Simulation summary

Task: estimate the DFT (PBEsol) result for Vac_Ti (q = 0) in HfZrTiN3 (space group P3m1) (supercell of 24 atoms).
Answer: near-Fermi-level density of states (DOS, window half-width ≈ 0.4 eV) 0.296 states/eV per atom